DFT results

Calculations on the etch step (*O)3Si(NH2) + HCl(g) → (*O)2SiCl(NH2) + *OH (HCl breaking the Si-O back bond) on α-cristobalite SiO2(101) at a single-silanol coverage of 4.9 groups/nm² (in-plane cell area of 1.63 nm²) with HSE06-D3(BJ)//r2SCAN+rVV10 yield a theoretical Eg of the thin slab before reaction, surface states included of 6.97 eV, a slab HOMO energy vs. vacuum before the reaction step of -8.25 eV, a pre-reaction lowest unoccupied energy level of the slab with respect to vacuum of -1.28 eV, a theoretical energy gap Eg of the thin slab with its surface states at the transition state of 6.48 eV and a theoretical electronic gap of the thin slab model with surface-bound products, counting surface states of 6.77 eV.

Calculations on the reaction O-H* + HfCp(NMe2)3 → O-Hf(NMe2)3* + CpH (first ligand exchange) on hydroxylated (-111) surface of monoclinic HfO2, bearing 2.3 terminal and 2.3 bridging OH groups per square nanometre (surface supercell of 1.31 nm²) with HSE06-D3(BJ)//r2SCAN+rVV10 (remark: not checked against measurements) yield a ΔE_ads before reaction (negative if bound) of -1.46 eV, an overall reaction energy, from separated reactants to separated products of -2.82 eV, a reaction energy to the adsorbed product state, referenced to the separated reactants, before desorption of -3.42 eV and a desorption energy of the gas-phase product of 0.60 eV.

Calculations on the 11 O atoms (those within 4 Å of the defect) at an O vacancy holding one H (charge +1; as H on metal; the missing O was bonded to 2 Ga and 1 Zn; nearest metals Ga at 1.8 Å, Zn at 1.9 Å, Ga at 2.6 Å, Ga at 2.7 Å and Ga at 3.7 Å) in a-InGaZnO (In:Ga:Zn = 2:1:1) with DFT (r2SCAN) (remark: not checked against measurements; a learned potential made the glass; without the cell's charged background, about 0.2 eV higher per unit of positive charge) yield an initial-state contribution to the mean oxygen 1s binding-energy shift from the same atoms in the absence of the defect of 0.10 eV.

Calculations on Pt_Si in β-silicon nitride (charge +1, spin 1/2, about Cs symmetry, nucleus: Si with 4 N at 1.71 to 1.74 Å, 3.15 Å from the atom with the most spin) with PBEsol on HSE06 geometries yield a N↑ − N↓ in the atom's Voronoi cell of 0.005 electrons.

With scalar-relativistic PBE0, we obtain for an isolated pair of neutral Mo and Pb atoms (lowest electronic state found, head-on collision, by centre-of-mass energy) (remark: not checked against measurements; lacks spin-orbit coupling, which matters here) a r_min at 1 eV of 2.150 Å, a r_min at 3 eV of 2.022 Å, a r_min at 10 eV of 1.809 Å, a r_min at 30 eV of 1.566 Å and a r_min at 100 eV of 1.260 Å.

With rev-vdW-DF2, we obtain for SiHCl3(a) → SiHCl2(a) + Cl(a) on the Si-terminated (110) face of Mo5Si3 (remark: this method missed its lab check) an activation barrier relative to the adsorbed reactant of 0.32 eV and a transition-state energy referenced to the vapour-phase reactant of -0.06 eV.

With r2SCAN with a full core hole, we obtain for an O atom (of a hydroxyl; neighbours Zn at 2.11 Å (which has 4 O), In at 2.26 Å (6 O), In at 2.28 Å (5 O); H at 0.977 Å; 0.98 Å from the defect) at interstitial H (charge +1; as a hydroxyl; nearest metals In at 2.6 Å, In at 2.7 Å, Zn at 2.9 Å, In at 2.9 Å and In at 3.1 Å) in a-InGaZnO (In:Ga:Zn = 3:1:1) (1 eV broadening, energies calibrated against the measured ZnO peak) (remark: such values missed their lab check; a learned potential made the glass) a photon energy at which the O K-edge absorption cross section first reaches 0.25 Mb of 533.25 eV, a centre of gravity of the oxygen K-edge X-ray absorption spectrum over 528–548 eV of 539.27 eV, an oxygen K-edge absorption peak energy (1st of 4 peaks) of 535.2 eV, an O K-edge NEXAFS peak energy (2nd peak out of 4) of 538.2 eV, an oxygen K-edge NEXAFS peak position (3rd peak out of 4) of 542.1 eV and an oxygen K-edge absorption peak energy (4th of 4 peaks) of 546.9 eV.

Calculations on Cl atom elimination from CH2Cl2 upon gas-phase electron capture to leave the CH2Cl⁻ anion with PBE0-D3(BJ)//ωB97X-D3(BJ) (remark: not checked against measurements) yield a thermochemical onset at 0 K of 2.82 eV.